Computed values

* CdSnAs₂ [Ama2, no. 40]: TM DOS near EF (about ±0.4 eV) 0.122 states/eV per atom
* cubic V₄GaS₈, -0.75% equibiaxial strain in (001): LAK DOS near EF (about ±0.4 eV) 0.649 states/eV per atom
* FeNi₂Al₃ [P4/mmm, no. 123]: DFT-PBEsol DOS near EF (about ±0.4 eV) 0.593 states/eV per atom
* Rh₂Pt₂Ni₃Al₇ [P4/mmm, no. 123]: DFT-PBEsol DOS near EF (about ±0.4 eV) 0.369 states/eV per atom, modulus of rigidity (Hill average) 66.42 GPa, isotropic Young's modulus in the Voigt–Reuss–Hill (VRH) scheme 178.7 GPa, c11 251.9 GPa, c12 145.7 GPa, c13 179.2 GPa
* σ-Ta2Al [P42/mnm], +1% uniaxial strain along [100]: DFT-PBEsol DOS near EF (about ±0.4 eV) 0.633 states/eV per atom, strain-induced change in total energy 1.446 meV per atom, σ_uniaxial (tensile > 0) 2.796 GPa
* Ag₂ZnGeSe₃Te [Ama2, no. 40]: DFT-PBEsol DOS near EF (about ±0.4 eV) 0.390 states/eV per atom, energy relative to the Cm ordering 34.01 meV per atom
* Ni2GeSe4 [Fd-3m]: WC DOS near EF (about ±0.4 eV) 0.637 states/eV per atom
* CrTi₂HfC₂N₂ [Cm, no. 8], 29% unlike-species pairs, Cm ordering: DFT-PBEsol DOS near EF (about ±0.4 eV) 0.351 states/eV per atom, spin polarization P close to the Fermi level 0.33 %, maximum atom-resolved spin moment 1.857 μ_B
* Ti₂NbCo₄Ge₄ [Immm, no. 71], +1.5% equibiaxial strain in (010): BEEF-vdW DOS near EF (about ±0.4 eV) 0.790 states/eV per atom
* Ti₄CoCu₈Al₃ [P4/mmm, no. 123], under 12 GPa pressure: DFT-PBEsol DOS near EF (about ±0.4 eV) 0.772 states/eV per atom, spin polarization P close to the Fermi level -11.16 %, maximum atom-resolved spin moment 1.167 μ_B
* TiV₃Te₈ [R3̄m, no. 166], 120° spin structure: r2SCAN+D3(BJ) DOS near EF (about ±0.4 eV) 0.600 states/eV per atom, maximum atom-resolved spin moment 1.517 μ_B, energy with respect to the calculation started from parallel spins 59.48 meV per V atom
* Y₈Te₃ [C2/m, no. 12], -1% equibiaxial strain in (100): DFT-PBEsol DOS near EF (about ±0.4 eV) 1.058 states/eV per atom, strain-induced change in total energy 1.754 meV per atom, half-trace of the in-plane stress tensor (compression negative) -0.996 GPa